First-principles data

- slab model of the orthorhombic Pca21 HfO₂ (100) surface (free-standing, 4 cation layers), in-plane variable-cell relaxation, area A taken as cut, bare surfaces, polar axis ∥ [001]: r²SCAN+rVV10 (remark: not checked against measurements; the film left that phase as it relaxed, and what it became depends on the search) ⟨d_bond⟩ in cation layer 1 from the surface (both faces averaged) 2.060 Å, ⟨d_bond⟩ in cation layer 2 from the surface (both faces averaged) 2.110 Å
- slab model of the orthorhombic Pca21 ZrO₂ (100) surface (free-standing, 6 cation layers), in-plane variable-cell relaxation, area A taken as cut, bare surfaces, polar axis ∥ [001]: r²SCAN+rVV10 (remark: not checked against measurements; the film left that phase as it relaxed, and what it became depends on the search) ⟨d_bond⟩ in cation layer 1 from the surface (both faces averaged) 2.074 Å, ⟨d_bond⟩ in cation layer 2 from the surface (both faces averaged) 2.126 Å, ⟨d_bond⟩ in cation layer 3 from the surface (both faces averaged) 2.139 Å
- slab model of the orthorhombic Pca21 Hf₀.₅Zr₀.₅O₂ (001) surface (free-standing, 6 cation layers), each surface takes up 3 H₂O per 26 Å² cell, polar direction c, Hf and Zr ordered in alternate layers, face polarities refer to the film as cut: r²SCAN+rVV10 (remark: not checked against measurements; the film left that phase as it relaxed, and what it became depends on the search) avg. bond length (cation layer no. 1 from the +P surface) 2.188 Å, avg. bond length (cation layer no. 2 from the +P surface) 2.124 Å, avg. bond length (cation layer no. 3 from the +P surface) 2.144 Å, avg. bond length (cation layer no. 4 from the +P surface) 2.145 Å, avg. bond length (cation layer no. 5 from the +P surface) 2.125 Å, avg. bond length (cation layer no. 6 from the +P surface) 2.188 Å